Computed values

formula	space group	system	functional	result
Rb2AgSbCl6	P21/c, #14	-	HSE06	calculated bandgap energy 2.50 eV
NiGeTe	P21/c, #14	-	PBEsol	V/N 18.6 Å^3/atom
Cu2AlTeI3	Cm, #8	-	HSE06+D3	total magnetic moment per atom 0.00 Bohr magnetons per atom
LiRuGe	R-3m, #166	(0001) surface	r²SCAN	vacuum work function 2.72 eV
TcMn3Sb2	P-4m2, #115	-	r²SCAN	formation energy from the elements -0.16 eV atom⁻¹
Rb2CF6	I-42m, #121	-	r²SCAN	V/N 17.8 Å^3/atom
Sr2Ir2I	P-6m2, #187	-	PBEsol	formation energy from the elements -0.74 eV atom⁻¹
Tl5OBr3	I4/mcm	-	HSE06	calculated bandgap energy 1.51 eV
ScSF	P4/nmm, #129	-	r²SCAN	area-weighted mean surface energy from the Wulff construction 0.50 J/m^2; Wulff area ratio A_{hkl}/A_total for the dominant form 57 %; equilibrium morphology flatness 1.35; elongation of the equilibrium crystal shape 1; sphericity of the equilibrium crystal shape 0.89; energy of formation of a 5 nm nanocrystal -2.949 eV atom⁻¹
MgZnSe2	Pna21, #33	-	r2SCAN+rVV10	total magnetic moment per atom 0.00 Bohr magnetons per atom
Mg2Cu3Si	P63/mmc, #194	-	r²SCAN	ρ 5.31 g/cm³; decomposition energy (negative if stable) -79 meV atom⁻¹; E_coh 3.54 eV atom⁻¹; DOS at EF 0.22 per eV per atom
Hg3SiO2F6	P-3m1, #164	(10-11) surface	HSE06, with the vacuum from r2SCAN+rVV10	HSE06 depth of the valence band maximum below the vacuum level 9.20 eV; hybrid-functional (HSE06) electron affinity at the most stable facet 5.47 eV